Computed values

LuYO3 [P2/m, monoclinic]; DFT (PBEsol); heat of formation: -3.6 eV/atom
ZrAgGa2 [P4/mmm]; r2SCAN meta-GGA; heat of formation: -0.4 eV/atom
SrCa2Al [P4/mmm, tetragonal]; HSE06 hybrid DFT; heat of formation: -0.1 eV/atom
In3GaP3Sb [Pmm2, orthorhombic]; optB88-vdW (remark: doubtful: it includes the strain energy of another functional's geometry); heat of formation: -0.2 eV/atom
MgRuCoSi [F-43m, cubic]; r2SCAN meta-GGA; heat of formation: -0.3 eV/atom
La2BiSb2 [Immm, orthorhombic]; MACE-MPA-0 (machine-learned potential); heat of formation: -0.9 eV/atom
Ga5Al2NAs6 [R3m, rhombohedral]; PET-OMAD-S+D3(BJ) (machine-learned potential); heat of formation: -0.2 eV/atom
Ag3Te2 [P-3m1, trigonal]; DFT (PBEsol); heat of formation: 0.0 eV/atom
Na3PO4 [I-42m, tetragonal]; DFT-LDA; heat of formation: -2.4 eV/atom; vs observed: Na3PO4 (P-421c): formation enthalpy -1917.4 kJ/mol (298 K)
Ti5WIn2 [I4/mmm, tetragonal]; PET-OMat-S (machine-learned potential); heat of formation: -0.1 eV/atom
Ni5GeGa [P4/mmm, tetragonal]; r2SCAN meta-GGA; heat of formation: -0.1 eV/atom
InAlPAs [P-4m2, tetragonal]; SG4; heat of formation: -0.3 eV/atom